Simulation summary

At the MS2 level, Na2ZnSiSe4 (I-4) (at 4 GPa) shows a hole mass (harmonic mean over directions) of 0.543 m_e.
At the PBEsol level, AgH2OCl (Pmma) ((001) in-plane biaxial strain of -2%) shows a volume of 13 Å³/atom.
According to PBEsol, AuAg2Te2 (C2/m) ((010) in-plane biaxial strain of -2.4%) has a density of states within about 0.2 eV of the Fermi level of 0.305 states/eV per atom, an energy relative to the unstrained cell of 7.703 meV/atom and a mean in-plane stress, positive in tension of -2.430 GPa.
According to r2SCAN+D3(BJ), C10H10Br2N2 (P-1) (at 2 GPa) (remark: without LO-TO splitting) has a highest zone-center phonon of 3243 cm-1.
At the HSE06 level, Cu2ZnGeS4 (Ama2) shows a calculated band gap of 1.6 eV. Experiment gives Cu2ZnGeS4 (orthorhombic, Pmn21) a band gap of 2.0 eV.
According to r2SCAN, BaSCl (C2/m) has a formation energy of -2.2 eV/atom.
According to HSE06, RhCoRu2Ni2 (Cm) (at a pressure of 8 GPa) (remark: doubtful: the cells may be in different spin or electronic states, so their differences needn't come from the stated change) has a density of states within about 0.4 eV of the Fermi level of 0.476 states/eV per atom, a spin polarisation near the Fermi level of 1.55 % and a largest spin moment on one atom of 2.339 μB.
According to optPBE-vdW, Hf2OsAl3 (P63/mmc) has a lowest optical phonon at the zone centre (negative if imaginary) of 76.09 cm⁻¹.